First-principles data

We ran r2SCAN on the (11-23) surface of Sr3BiO6 (R-3) (ending in Bi over O) and found that its work function is 4.67 eV.
We ran r2SCAN on a (1 1 0)-oriented surface of Pt2W (Immm) (outermost layer Pt2W, subsurface Pt2W) and found that its work function is 5.33 eV.
We ran r2SCAN on the (001) surface of IrVO5 (C2/c) (ending in half a plane of O over Ir) and found that its work function is 6.20 eV.
When a (0 1 1)-oriented surface of GaCuRhCa2 (Imm2) (outermost layer Cu, subsurface Ca) is calculated with r2SCAN, the work function is 3.07 eV.
We ran r2SCAN on a (1 1 0)-oriented surface of Pd7Mn (Cmmm) (outermost layer Pd, subsurface Pd, Pd, Pd and Mn) and found that its work function is 4.82 eV.
When a (1 1 1)-oriented surface of Heusler GaMnRu2 (Fm-3m) (outermost layer half a plane of Ru, subsurface Mn) is calculated with r2SCAN, the work function is 4.30 eV.
We ran r2SCAN on the (101) surface of BaRhGe3 (I4mm) (ending in Ba over Ge and Rh) and found that its work function is 1.80 eV.
We ran r2SCAN on the (111) surface of ScNi2Ga (Fm-3m) (ending in Sc over Ni) and found that its work function is 2.70 eV.
When a (1 0 0)-oriented surface of Bi4Au3Nd3 (I-43d) (outermost layer 2 Bi, subsurface Nd2Au2) is calculated with r2SCAN+rVV10, the work function is 3.94 eV.
We ran r2SCAN+rVV10 on a (10-10)-oriented surface of Co2Pr2I (P63/mmc) (outermost layer half a plane of Pr, subsurface Co2I) and found that its work function is 2.65 eV.
We ran r2SCAN on a (1 1 0)-oriented surface of manganese distannide (MnSn2) (I4/mcm) (outermost layer 2 Sn, subsurface Sn) and found that its work function is 4.43 eV.
When the (10-14) surface of LaNiP (P63/mmc) (ending in NiP over 2 La) is calculated with r2SCAN, the work function is 3.08 eV.
When a (0 0 1)-oriented surface of Ga2PtSc (Cmcm) (outermost layer Ga, subsurface ScPt) is calculated with r2SCAN, the work function is 4.30 eV.
When the (100) surface of La2IrPdAs2O2 (P-4m2) (ending in LaIrAsO over LaPdAsO) is calculated with r2SCAN, the work function is 3.62 eV.
We ran r2SCAN on the (101) surface of Ca2Ir2In (Immm) (ending in half a plane of In over Ca) and found that its work function is 3.11 eV.
We ran r2SCAN on a (10-11)-oriented surface of AgPtB (R-3m) (outermost layer Ag, subsurface B) and found that its work function is 4.88 eV.